Simulation summary

When Mg2Pb3S3Se2 in R-3m (-1% biaxial strain in the (10-10) plane) is calculated with GGA-PBEsol, the strain energy is 1.515 meV/atom and the direction-averaged in-plane stress σ_ip (positive for tension) is -1.042 GPa.

We ran revTPSS on YSc2InN4 in Cmmm (biaxial ε_∥ = +0.5%, (001) plane) and found that its strain energy is 0.616 meV/atom and its direction-averaged in-plane stress σ_ip (positive for tension) is 1.942 GPa.

We ran r²SCAN on AlB2PAs2 in Imm2 (+3.6% uniaxial strain along [010]) and found that its strain energy is 13.82 meV/atom and its applied uniaxial stress (σ > 0 for tension) is 7.687 GPa.

When Al2InGa2As5 in Cm (+1.2% biaxial strain in the (010) plane) is calculated with r²SCAN, the strain energy is 3.208 meV/atom and the direction-averaged in-plane stress σ_ip (positive for tension) is 1.772 GPa.

We ran rVV10 on Zr3S3Se2Te in Cm (+1.5% (001) biaxial strain, out-of-plane dimension fixed) and found that its strain energy is 4.102 meV/atom and its direction-averaged in-plane stress σ_ip (positive for tension) is 1.758 GPa.

We ran PET-OMat-S (machine-learned potential) on wurtzite CdSe (biaxial ε_∥ = +2%, (10-10) plane) and found that its strain energy is 4.896 meV/atom and its direction-averaged in-plane stress σ_ip (positive for tension) is 1.279 GPa.

We ran DFT-LDA on Sc2Se3 in Immm (+0.5% uniaxial strain along [010]) and found that its strain energy is 0.294 meV/atom and its applied uniaxial stress (σ > 0 for tension) is 0.810 GPa.

When wurtzite InP in P63mc (-0.8% biaxial strain in the (11-20) plane) is calculated with CHGNet 0.3.0 (machine-learned potential), the strain energy is 0.377 meV/atom and the direction-averaged in-plane stress σ_ip (positive for tension) is -0.203 GPa.

We ran GGA-PBEsol on c-Zr3N4 in I-43d (biaxial ε_∥ = -2%, (001) plane) and found that its strain energy is 14.17 meV/atom and its direction-averaged in-plane stress σ_ip (positive for tension) is -11.07 GPa.

We ran SevenNet-l3i5 (machine-learned potential) on CaGeO3 perovskite in Pnma (uniaxial [001] strain of +0.5%) and found that its strain energy is 0.190 meV/atom and its applied uniaxial stress (σ > 0 for tension) is 1.132 GPa.

When Sr2AsCl in R-3m (biaxial ε_∥ = +3%, (0001) plane) is calculated with PBEsol+D3, the strain energy is 9.305 meV/atom and the direction-averaged in-plane stress σ_ip (positive for tension) is 1.585 GPa.

When NiMoO3 in R-3 (biaxial ε_∥ = -1%, (0001) plane) is calculated with PET-OMat-S (machine-learned potential) (remark: doubtful: it relaxed to a cell whose proportions differ from the given one's by over 8%), the strain energy is 1.683 meV/atom and the direction-averaged in-plane stress σ_ip (positive for tension) is -2.402 GPa.

When Sn4SSeTe2 in R3m (biaxial ε_∥ = +2.4%, (11-20) plane) is calculated with GGA-PBEsol (remark: doubtful: the cells may differ in a second way, such as a distortion that only some of them made, so their differences needn't come from the stated change), the strain energy is 7.127 meV/atom.

We ran r2SCAN+D4 on Rb4HClBr2 in P2/m (uniaxially strained by -3% along [001], zero transverse strain) and found that its strain energy is 2.541 meV/atom and its applied uniaxial stress (σ > 0 for tension) is -0.765 GPa.

When zinc-blende GaN (biaxial ε_∥ = +1.2%, (110) plane) is calculated with GGA-PBEsol, the strain energy is 3.982 meV/atom and the direction-averaged in-plane stress σ_ip (positive for tension) is 4.757 GPa.

When MnGaGe in P4/nmm (uniaxially strained by -2.4% along [100], zero transverse strain) is calculated with GGA-PBEsol (remark: doubtful), the strain energy is 4.515 meV/atom.

We ran r2SCAN+D3(BJ) on LuSbI6 in C2 (biaxial ε_∥ = +1%, (001) plane) and found that its strain energy is 0.833 meV/atom and its direction-averaged in-plane stress σ_ip (positive for tension) is 0.312 GPa.

We ran SevenNet-l3i5 (machine-learned potential) on MnP-type NiSi (uniaxially strained by +2% along [100], zero transverse strain) and found that its strain energy is 3.486 meV/atom and its applied uniaxial stress (σ > 0 for tension) is 4.450 GPa.

When LaSc3S4 in Pm-3m (+1.5% biaxial strain in the (001) plane) is calculated with MACE-MPA-0 (machine-learned potential), the strain energy is 5.757 meV/atom and the direction-averaged in-plane stress σ_ip (positive for tension) is 2.913 GPa.

We ran modified Tersoff (force field) on Si in Ia-3 (-1% biaxial strain in the (111) plane) and found that its strain energy is 1.135 meV/atom and its direction-averaged in-plane stress σ_ip (positive for tension) is -1.003 GPa.

We ran vdW-DF-cx on MgHgSn2P4 in I-4 (uniaxial [001] strain of +1.6%) and found that its strain energy is 0.951 meV/atom and its applied uniaxial stress (σ > 0 for tension) is 0.775 GPa.

We ran GGA-PBEsol on matlockite-type BaFCl in P4/nmm (+1.2% shear strain between [001] and [110]) and found that its strain energy is 0.208 meV/atom and its shearing stress is 0.246 GPa.

We ran SOGGA on cassiterite (SnO2) (strained +3% in shear between [001] and [110]) and found that its strain energy is 3.051 meV/atom and its shearing stress is 2.680 GPa.

When Ba4PBiO in I4mm (strained +0.75% in shear between [100] and [001]) is calculated with GGA-PBEsol, the strain energy is 0.088 meV/atom and the shearing stress is 0.111 GPa.